First-principles data

A Ga atom (bonded to 6 O; 2.52 Å from the defect) at interstitial H (charge +1; as a hydroxyl; nearest metals Ga at 2.4 Å, Ga at 2.5 Å, In at 3.0 Å, Ga at 3.2 Å and Ga at 3.3 Å) in a-InGaO (In:Ga = 1:2) was studied in r2SCAN (remark: such values missed their lab check; a learned potential made the glass; includes a lasting rearrangement of the glass), where its ⁷¹Ga quadrupole coupling C_Q (eQV_zz/h) equals 12.3 MHz and its EFG tensor asymmetry equals 0.48.

A Ga atom (bonded to 4 O at 1.81 to 1.90 Å) in amorphous Ga-Zn oxide (Ga:Zn = 1:1) (defect-free, quenched sample 7) was studied in r2SCAN with semicore states (remark: such values missed their lab check; a learned potential made the glass), where its ⁷¹Ga quadrupole coupling C_Q (eQV_zz/h) equals 23.7 MHz.

A Ga atom (neighbours O at 1.83, 1.87 and 1.92 Å; H at 1.65 Å; nearest metal Ga at 3.09 Å; 1.62 Å from the defect) at an O vacancy holding one H (charge -1; as H on metal; the missing O was bonded to 2 Ga and 2 Zn; nearest metals Ga at 1.6 Å, Ga at 2.1 Å, Zn at 2.4 Å, Zn at 3.3 Å and Zn at 3.4 Å) in a-GaZnO (Ga:Zn = 2:1) was studied in LAK on r2SCAN geometries (remark: such values missed their lab check; a learned potential made the glass; metals trap two of the electrons; includes a lasting rearrangement of the glass), where its ⁷¹Ga quadrupole coupling C_Q (eQV_zz/h) equals 12.9 MHz and its EFG tensor asymmetry equals 0.81.

Within r2SCAN, a Ga atom (bonded to 4 O; 3.90 Å from the defect) at interstitial H (charge -1; as H on metal; nearest metals Ga at 1.7 Å, Zn at 1.8 Å, Ga at 2.7 Å, Ga at 3.1 Å and In at 3.2 Å) in amorphous oxide with a metal composition of In:Ga:Zn = 2:3:1 (remark: such values missed their lab check; a learned potential made the glass; usually not the lowest form at this charge) is found to have a ⁷¹Ga quadrupole coupling C_Q (eQV_zz/h) of -8.9 MHz and an EFG tensor asymmetry of 0.74.

A Ga atom (bonded to 4 O; 3.77 Å from the defect) at an O vacancy with one H 3.7 Å away (charge +1; as H on metal; the missing O was bonded to 3 In and 2 Zn; the metals nearest to the vacant site are Zn at 2.2 Å, In at 2.2 Å, In at 2.3 Å, In at 2.5 Å and Zn at 2.5 Å) in amorphous In-Ga-Zn oxide (In:Ga:Zn = 2:1:3) was studied in r2SCAN (remark: such values missed their lab check; a learned potential made the glass), where its ⁷¹Ga quadrupole coupling C_Q (eQV_zz/h) equals 17.3 MHz and its EFG tensor asymmetry equals 0.71.

A Ga atom (bonded to 4 O; 3.62 Å from the defect) at an O vacancy (charge +2; the missing O was bonded to 3 Ga; nearest metals Ga at 2.0 Å, Ga at 2.1 Å, Ga at 2.7 Å, Ga at 2.9 Å and Ga at 3.3 Å) in a-GaZnO (Ga:Zn = 5:1) was studied in r2SCAN (remark: such values missed their lab check; a learned potential made the glass; includes a lasting rearrangement of the glass), where its ⁷¹Ga quadrupole coupling C_Q (eQV_zz/h) equals 20.5 MHz and its EFG tensor asymmetry equals 0.64.

Within LAK on r2SCAN geometries, a Ga atom (bonded to 5 O; 2.80 Å from the defect) at an O vacancy holding two H (charge +2; as one H on metal and a hydroxyl; the missing O was bonded to 1 In, 1 Ga and 1 Zn; nearest metals Ga at 2.0 Å, In at 2.2 Å, Zn at 2.2 Å, Ga at 3.2 Å and Ga at 3.8 Å) in amorphous oxide with a metal composition of In:Ga:Zn = 1:4:1 (remark: such values missed their lab check; a learned potential made the glass) is found to have a ⁷¹Ga quadrupole coupling C_Q (eQV_zz/h) of 17.6 MHz.

Within LAK on r2SCAN geometries, a Ga atom (bonded to 5 O; 3.86 Å from the defect) at an O vacancy holding two H (charge 0; as two H on metals; the missing O was bonded to 3 Ga; nearest metals Ga at 1.8 Å, Ga at 1.9 Å, Ga at 2.0 Å, Ga at 2.8 Å and Ga at 3.2 Å) in Ga2O3 (amorphous) (remark: such values missed their lab check; a learned potential made the glass) is found to have a ⁷¹Ga quadrupole coupling C_Q (eQV_zz/h) of -28.2 MHz.

Within HSE06 on r2SCAN geometries, a Ga atom (with a share of the trapped electrons; neighbours O at 1.88, 1.91 and 1.93 Å; nearest metal In at 2.66 Å; 1.38 Å from the defect) at an O vacancy (charge 0; the missing O was bonded to 1 In and 2 Ga; nearest metals Ga at 1.4 Å, In at 2.0 Å, Ga at 2.7 Å, Ga at 2.9 Å and Ga at 3.3 Å) in a-InGaO (In:Ga = 1:5) (remark: such values missed their lab check; a learned potential made the glass) is found to have a ⁷¹Ga quadrupole coupling C_Q (eQV_zz/h) of -17.5 MHz and an EFG tensor asymmetry of 0.54.

A Ga atom (bonded to 5 O; 2.92 Å from the defect) at an O vacancy with one H 2.3 Å away (charge -1; as H on metal; the missing O was bonded to 1 In, 2 Ga and 1 Zn; the metals nearest to the vacant site are Ga at 1.6 Å, In at 1.7 Å, Ga at 2.5 Å, Zn at 2.6 Å and In at 3.7 Å) in amorphous oxide with a metal composition of In:Ga:Zn = 1:2:1 was studied in HSE06 on r2SCAN geometries (remark: such values missed their lab check; a learned potential made the glass; metals trap two of the electrons, and in HSE06 such forms are almost never as stable as charge +1), where its ⁷¹Ga quadrupole coupling C_Q (eQV_zz/h) equals 11.5 MHz.

Within r2SCAN, a Ga atom (bonded to 4 O; 2.40 Å from the defect) at interstitial H (charge +1; as a hydroxyl; nearest metals Ga at 2.4 Å, Zn at 2.4 Å, Ga at 2.9 Å, Zn at 3.0 Å and In at 3.3 Å) in amorphous oxide with a metal composition of In:Ga:Zn = 2:1:2 (remark: such values missed their lab check; a learned potential made the glass) is found to have a ⁷¹Ga quadrupole coupling C_Q (eQV_zz/h) of -11.3 MHz and an EFG tensor asymmetry of 0.20.